Computed values

Boltzmann equation in r2SCAN gives olivine-type Mn2SiS4 (remark: without scattering by spins) a ratio of κL in the most conductive direction to that in the least conductive at 300 K (Boltzmann transport, r²SCAN) of 1.99, a 300 K lattice thermal conductivity (LTC) in the lowest-κ direction from r2SCAN Boltzmann transport calculations of 1.68 W/mK and a r2SCAN direction-averaged lattice thermal conductivity κL at 300 K of 2.48 W/mK. Boltzmann equation in r2SCAN+rVV10 gives scandium tin telluride (Sc2SnTe4) (C2/m) (remark: without scattering by electrons) a ratio of κL in the most conductive direction to that in the least conductive at 300 K (Boltzmann transport, r²SCAN) of 1.68, a 300 K lattice thermal conductivity (LTC) in the lowest-κ direction from r2SCAN Boltzmann transport calculations of 1.07 W/mK and a r2SCAN BTE lattice thermal conductivity at 300 K, averaged over x, y and z of 1.38 W/mK.